reaction Rh(EtCp)(chd)* + O* → Rh(EtCp)* + cyclo[CH(O)CHCH2CH2CHCH]* on Rh(211) precovered with 7.9 O per nm², 1.78 nm² cell, chd: 1,3-cyclohexadiene / harmonic transition-state theory on r2SCAN+rVV10//rev-vdW-DF2 (remark: the same calculation in rev-vdW-DF2 missed its lab check on clean surfaces' barriers; the layer rearranges into a higher form than its reference, and a lower one may exist; an adsorbate's ring lies on the surface, and has nearly left its metal; the barrier may be too high, as the path starts above the reactants' lowest state; the barrier may be too low, as DFT didn't follow the whole path; DFT didn't follow the whole path; the slab's lower magnetic state isn't used; may be too fast, as any rise to the separated fragments isn't counted) / log₁₀(k1/s⁻¹), forward step, per site with θ = 1 for each adsorbed reactant, T = 200 °C: -18.1 / log₁₀(k1/s⁻¹), forward step, per site with θ = 1 for each adsorbed reactant, T = 300 °C: -12.6 / log₁₀(k1/s⁻¹), forward step, per site with θ = 1 for each adsorbed reactant, T = 400 °C: -8.8
the reaction Si2Cl6* → SiCl2SiCl3* + Cl* on Si-terminated NbSi2(10-12) precovered with 13.7 F per nm², 1.53 nm² cell / RPBE//rev-vdW-DF2 (remark: the surface itself rearranges; may include a further rebuilding of the surface) / ETS relative to the gas-phase reactant: 2.95 eV
orthorhombic Pca2₁ Hf0.5Zr0.5O2, -3% biaxially strained (101) film, disorder represented by a single Hf16Zr16O64 SQS, concerted polarization flip via Pbcm as the oxygens pass between cations from one side of their plane to the other / r²SCAN (remark: the same calculation in r2SCAN+rVV10 missed its lab check; real films switch at far lower fields) / intrinsic Ec from the steepest slope of the path (forward): 13.7 MV/cm / backward-switching intrinsic Ec, from the steepest gradient of the energy–polarization path: 13.8 MV/cm
amorphous In-Ga-O with In:Ga = 1:5, Ga atom (bonded to 4 O; 3.75 Å from the defect) at interstitial H (charge -1; as H on metal; nearest metals Ga at 1.6 Å, Ga at 2.9 Å, In at 3.4 Å, In at 3.4 Å and Ga at 3.5 Å) / r²SCAN (remark: such values missed their lab check; a learned potential made the glass; usually not the lowest form at this charge) / ⁷¹Ga quadrupole coupling C_Q (eQV_zz/h): -14.9 MHz / ηQ: 0.57
bare (10-10) surface of AlN, ordered monolayer of the thiol C2H6S (R-SH → RS* + H*, R = ethyl, H* on a surface anion), 4.32 molecules per square nanometre, with 2 in the computational cell / rev-vdW-DF2 (remark: this kind of calculation missed its lab check; such changes were mostly too negative) / change in work function after coating, taken as the vacuum-level step with band bending neglected: -0.52 eV
Zr on one N site 2.1 Å below the TiN(100) surface, optimized geometry has Zr off its nominal site / BEEF-vdW on rescaled rev-vdW-DF2 geometries (remark: the same calculation in rev-vdW-DF2 missed its lab check on pure metals; metastable, as a structure with a displaced host atom lies over 1 eV lower) / substitutional formation energy of Zr on the N site relative to bulk Zr and NH3(g) − 3/2 H2: 11.06 eV / solute segregation energy (zero at the corresponding site 4.3 Å deep, negative where this site is more stable): 0.43 eV
N2H4 on Ir(211) in the presence of preadsorbed acac (1.6 ligands/nm²), 1.82 nm² cell, acac: acetylacetonate / optB88-vdW//rev-vdW-DF2 (remark: the same calculation in rev-vdW-DF2 missed its lab check on clean surfaces; the layer rearranges into a higher form than its reference, and a lower one may exist; the layer has a lower arrangement that the search missed; the search may have missed a lower arrangement of the layer; the clean surface's cell may differ in width) / change in adsorption energy relative to the clean surface (positive = weaker binding): -0.12 eV
rutile GeO2, Si on the Ge site paired with F on the O site, charge +1, C2v symmetry, local vibrational mode: the highest of 2, mostly of atoms other than the defect's Si and F / r²SCAN (remark: may lie within the host's longitudinal optical band) / fraction of the mode's kinetic energy on one O atom 1.70 Å from the defect Si atom: 0.61 / fractional contribution to the mode kinetic energy from an O atom in the neighbourhood of the defect: 0.15 / fraction of the mode's kinetic energy localized on the defect's Si atom: 0.07
hydroxylated monoclinic HfO2(001), with 7.6 bridging OH per nm², then modified (OH replaced by Cl: 0.9 per nm²), recoil ejection of Cl from the surface, kick along the outward normal to the Cl atom, which has 2 Cl-Hf bonds to the surface and is outermost, 1.06 nm² cell at 0 K / PBEsol on r2SCAN geometries (remark: not checked against measurements) / neutral Cl removal energy at frozen geometry: 5.50 eV
an O vacancy near the interface of amorphous Al2O3 on monolayer WSe2, 4.8 Å into the amorphous Al2O3 from interface 1, at a site bonded to 3 Al, Fermi level at the VBM of monolayer WSe2, against O2 molecules / HSE06+D3(BJ) (remark: one site in one model; not checked against measurements) / E^f (q = +1): 6.32 eV / E^f (q = 0): 6.81 eV
neutral complex [SnCl2(H2O)] in water, trigonal pyramidal, S = 0 / B3LYP-D4/C-PCM with no outer waters / shortest tin–chlorine bond length: 2.513 angstrom / longest Sn–Cl bond distance: 2.518 angstrom / Sn–O distance to the aqua ligand: 2.378 angstrom
V_O + F near the Al2O3/In0.5Ga0.5As(001) interface with cation termination, interface 1 (cation-terminated upper (001) face of In0.5Ga0.5As under Al2O3), 0.1 Å into In0.5Ga0.5As / r²SCAN (remark: one site in one model; includes a wider rearrangement of the stack; not checked against measurements) / passivation reaction energy relative to F2 molecules, with the Fermi level at In0.5Ga0.5As midgap (negative if exothermic): -3.94 eV / defect passivation reaction energy from HF evolving 1/2 H2, exothermic negative, EF at midgap of In0.5Ga0.5As: -1.13 eV